DFT results

Q: What does PBE give for rhombohedral GaAl2B2N5 (R3m) (-3.6% strain applied along the [0001] axis)?
A: The average transverse strain is 0.699 %.